First-principles data

KNaLi2Be4SbP3 (space group Cm) by PET-OMAD-S (machine-learned potential) -> bulk modulus 47 GPa
InGa3N3Sb (space group Pm, #6) by DFT-HSE06 (remark: doubtful) -> density of states within about 0.2 eV of the Fermi level 0.119 states/eV per atom
InNH2 (space group P3m1) by PBEsol on HSE06 bands+SOC -> electron mobility at 300 K (mean over directions) 226.3 cm²/(V s), electron mobility at 300 K (in the basal plane) 276.8 cm²/(V s), electron mobility at 300 K (along c) 125.3 cm²/(V s), hole mobility at 300 K (mean over directions) 13.02 cm²/(V s), hole mobility at 300 K (in the basal plane) 19.42 cm²/(V s)
niobium(II) sulfide (space group P-6m2, #187), +2% (10-10) biaxial strain by WC+SOC -> density of states within about 0.2 eV of the Fermi level 0.664 states/eV per atom, mean Fermi velocity 5.461 10⁵ m/s